Computed values

Q: What does r²SCAN give for V3TiSr4O12 [#12]?
A: The maximum atom-resolved spin moment is 1.080 μB.

Task: estimate the GGA-PBE result for Al2FeTa3B [#227].
Answer: maximum atom-resolved spin moment 0.000 μB